TM predicts that Cu substituting for Pd in SrPd4In (F-43m) (1 in 16) (remark: doubtful: it includes the strain energy of another functional's geometry) has a substitution energy of 0.32 eV. LDA predicts that the neutral Te vacancy (site 2 of 2) in trigonal MoSeTe (P$\bar{3}$m1, trigonal) (36-atom cell, from the pure elements) (remark: doubtful: it includes the strain energy of another functional's geometry) has a defect formation energy of 2.52 eV. TASK gives N substituting for O (site 2 of 8) in Na3HS2O8 (P21/c) (1 in 32) a net spin moment of the cell of 1.003 μB and a largest spin moment on one atom of 0.620 μB. N12 predicts that the (100) facet of LaYbO$_{3}$ perovskite (12.0 Å film) (remark: doubtful: it includes the strain energy of another functional's geometry) has a surface energy of 1.04 J/m2. HSE12s predicts that the neutral Zn vacancy (5-fold site) in monoclinic Ca$_{3}$Cu$_{3}$Zn$_{8}$ (C2/m, monoclinic) (28-atom cell) has a density of states within about 0.4 eV of the Fermi level of 0.369 states/eV per atom. r2SCAN predicts that Cl substituting for S (7-fold site) in Na2PtS2 (Cmc21) (1 in 12) has a lattice constant a of 3.584 Å, a lattice constant b of 10.37 Å, a lattice constant c of 10.84 Å, a mean distance from the doped site to its 2 nearest neighbours of 2.624 Å and a change in volume per atom of 0.627 %. HSE06 gives the (110) surface of TlInF3 (C2/m) (8.4 Å film) a theoretical smallest direct gap of 3.823 eV. GAM predicts that the (010) facet of orthorhombic BaRu$_{2}$Ge$_{2}$ (Fddd, orthorhombic) (10.5 Å film) has a density of states within about 0.2 eV of the Fermi level of 0.668 states/eV per atom. PET-OMat-S (machine-learned potential) predicts that V2Co (I4/mcm) has a volume of 12.7 Å³/atom. AM05 predicts that a N-on-O substitution in anti-ThCr2Si2-type La$_{2}$BiO$_{2}$ (1 in 10) has a density of states within about 0.4 eV of the Fermi level of 0.176 states/eV per atom. MS1 predicts that the (11$\bar{2}$0) facet of hexagonal LaAuSi (P$\bar{6}$m2, hexagonal) (8.6 Å film) has a work function of 3.48 eV. HSE06 gives the neutral Si vacancy (next to 1 C) in rhombohedral ordered Si$_{3.5}$Ge$_{1.5}$C$_{2}$ (R3, rhombohedral) (42-atom cell, from the pure elements) (remark: doubtful: it includes the strain energy of another functional's geometry) a defect formation energy of 2.39 eV. r2SCAN+D3(BJ)-ATM predicts that tetragonal TiSn$_{2}$O$_{6}$ (P4$_{2}$/mnm, tetragonal) has a theoretical widest gap near the Fermi level of 2.245 eV and a theoretical gap between filled and empty levels of 2.245 eV. WC predicts that the neutral Sb vacancy in cubic AgSnSb (F$\bar{4}$3m, cubic) (24-atom cell, from the pure elements) has a defect formation energy of 1.00 eV. r2SCAN+SOC gives the (110) facet of orthorhombic Ti$_{5}$Nb (Amm2, orthorhombic) (7.8 Å film) a work function of 3.62 eV. HSE06 gives the (110) facet of monoclinic Pd$_{5}$Sn (C2/m, monoclinic) (10.8 Å film) a theoretical band gap of 0.00 eV. WC predicts that monoclinic ordered CuTe$_{0.5}$Se$_{1.5}$ (Cc, monoclinic) (remark: doubtful: it includes the strain energy of another functional's geometry) has an energy of formation of 0.05 eV/atom. HSE06 gives an Ir-on-vanadium substitution in ilmenite-type CuVO$_{3}$ (R$\bar{3}$, rhombohedral) (1 in 8) (remark: doubtful: it includes the strain energy of another functional's geometry) a substitution energy of 7.03 eV. rev-vdW-DF2 gives a 2D sheet of monoclinic Mo$_{3}$S$_{2}$Se$_{3}$Te (Cm, monoclinic) (2 layers) (remark: doubtful) an electron affinity of 3.67 eV. rVV10 predicts that a (100)-oriented film of LaIrAl$_{3}$ (about 9 Å thick, with In for the outermost Al) (remark: doubtful) has a density of states within about 0.2 eV of the Fermi level of 0.725 states/eV per atom. PBEsol gives a neutral S interstitial in Li2US3 (C2/m) (36-atom cell) a net spin moment of the cell of 10 μB and a largest spin moment on one atom of 1.600 μB. MACE-MPA-0 (machine-learned potential) predicts that IrRuO4 (P21/c) has an energy of formation of -0.96 eV/atom. r2SCAN predicts that monoclinic WAlO$_{4}$ (P2$_{1}$/c, monoclinic) has an energy of formation of -2.56 eV/atom. r2SCAN predicts that the (010) facet of monoclinic AgGeSiP$_{3}$ (Cm, monoclinic) (3.8 Å film) has an electron affinity of 4.41 eV. r2SCAN+rVV10 predicts that the (11$\bar{2}$0) facet of trigonal CoAu$_{2}$CuSn$_{4}$ (P3m1, trigonal) (6.2 Å film) (remark: doubtful: it includes the strain energy of another functional's geometry) has a surface energy of 1.17 J/m2. HSE06 predicts that the (100) surface of Ba6Mg2In (Fmmm) (9.1 Å film) has a theoretical band gap of 0.00 eV. LDA predicts that a Bi-on-Sn substitution (site 3 of 3) in orthorhombic Ca$_{2}$AgZn$_{3}$Sn$_{4}$ (C222, orthorhombic) (1 in 12) has a density of states within about 0.4 eV of the Fermi level of 0.237 states/eV per atom. r2SCAN+D3(BJ)-ATM gives a P-on-As substitution (site 6 of 6) in trigonal In$_{5}$GaAs$_{6}$ (P3m1, trigonal) (1 in 18) a substitution energy of 0.00 eV. rev-vdW-DF2 predicts that a Zn-on-Al substitution (site 2 of 5) in monoclinic In$_{2}$Al$_{5}$As$_{7}$ (Cm, monoclinic) (1 in 15) (remark: doubtful: it includes the strain energy of another functional's geometry) has a substitution energy of 1.22 eV. r2SCAN+SOC gives the (110) facet of cubic MgLaAgIn (F$\bar{4}$3m, cubic) (12.9 Å film) a density of states within about 0.2 eV of the Fermi level of 0.522 states/eV per atom. HSE06 gives the (100) surface of LaCoN3 (P-1) (8.1 Å film) an electron affinity of 1.80 eV. r2SCAN gives monoclinic Tl$_{3}$AsSe$_{2}$S (Cm, monoclinic) a mean electron mass of 0.37 m_e.